{"compound": "BaNpTcO6", "space_group": "P312", "method": "HSE", "theoretical band gap [eV]": 2.39}
{"compound": "monoclinic RaSrCrAmO6", "space_group": "C2/c", "method": "HSE", "theoretical band gap [eV]": 1.92}
{"compound": "rhombohedral calcium silicofluoride", "space_group": "R-3", "method": "HSE", "theoretical band gap [eV]": 10.16}
{"compound": "tetragonal CoAsO4", "space_group": "I4_1md", "method": "HSE", "theoretical band gap [eV]": 3.26}
{"compound": "tetragonal NaCe5S8", "space_group": "I-4", "method": "HSE", "theoretical band gap [eV]": 2.82}
{"compound": "orthorhombic NaLa4AuO8", "space_group": "Cmmm", "method": "HSE", "theoretical band gap [eV]": 3.72}
{"compound": "triclinic C10H14N2O2S", "space_group": "P-1", "method": "HSE", "theoretical band gap [eV]": 4.77}
{"compound": "trigonal Cr2SbTe6", "space_group": "P-31m", "method": "r²SCAN+rVV10", "theoretical band gap [eV]": 0.00}
{"compound": "Ag5I4Cl", "space_group": "R3m", "method": "r²SCAN+rVV10", "theoretical band gap [eV]": 1.42}
{"compound": "monoclinic C7H4N2O2Se", "space_group": "P2_1", "method": "r²SCAN+rVV10", "theoretical band gap [eV]": 1.99}
{"compound": "CsEu(SeO4)2", "space_group": "R-3", "method": "HSE", "theoretical band gap [eV]": 3.36}
{"compound": "BaCeNi2As2", "space_group": "P-3m1", "method": "HSE", "theoretical band gap [eV]": 0.00}
{"compound": "orthorhombic LaAu2As2", "space_group": "Cmcm", "method": "r²SCAN", "theoretical band gap [eV]": 0.00}
{"compound": "triclinic C12H9ClFNO3", "space_group": "P-1", "method": "HSE", "theoretical band gap [eV]": 3.48}
{"compound": "monoclinic C6H6ONBr", "space_group": "P2_1", "method": "HSE", "theoretical band gap [eV]": 4.76}
{"compound": "monoclinic C6H8CoO4", "space_group": "P2/c", "method": "HSE", "theoretical band gap [eV]": 5.19}